DFT results

We ran r²SCAN on an O atom (bonded to 2 In and 1 Ga; 3.77 Å from the defect) at interstitial H (charge -1; as H on metal; nearest metals Zn at 1.6 Å, In at 1.8 Å, Ga at 2.5 Å, Zn at 3.0 Å and In at 3.2 Å) in amorphous InGaZnO4 (cooled at 270 K/ps) (remark: not checked against measurements; a learned potential made the glass; usually not the lowest form at this charge; without the cell's charged background, about 0.2 eV higher per unit of positive charge; with the core hole its sign may differ) and found that its O 1s BE shift (initial state only) vs. mean O BE of the defect-free film is 0.03 eV and its initial-state chemical shift of the O 1s XPS binding energy from the same atom's defect-free value is 0.06 eV.